Calculated properties

GGA-PBEsol run on ScAlN₂ (P4̄m2, No. 115) (remark: without LO-TO splitting) finished: ω_max(Γ) = 655 cm^-1